| Compound | Case | Theory | DOS near EF (about ±0.4 eV) [states/eV per atom] |
|---|---|---|---|
| hexagonal vanadium diboride | tungsten-on-vanadium substitution (W_{V}), 12.5% W | DFT-PBEsol | 0.391 |